Within N12, Ca1 Co1 P2 Rh1 (space group I-4m2) is found to have a density of states within about 0.2 eV of the Fermi energy of 0.635 states/eV per atom, a spin polarization near the Fermi level of 11.01 % and a highest spin magnetic moment among all atomic sites of 0.456 μB.

Within DFT-r2SCAN, Pd2 Se3 (space group R-3m) (at 1 GPa) is found to have a density of states within about 0.2 eV of the Fermi energy of 0.516 states/eV per atom.

Within DFT (LDA), Ir2 Li1 Na1 O6 (space group R3) is found to have a density of states within about 0.2 eV of the Fermi energy of 0.578 states/eV per atom.

Fe2Pd3Ni3 (space group Pm) was studied in LAK, where its density of states within about 0.2 eV of the Fermi energy equals 0.650 states/eV per atom, its spin polarization near the Fermi level equals -62.31 % and its highest spin magnetic moment among all atomic sites equals 3.078 μB.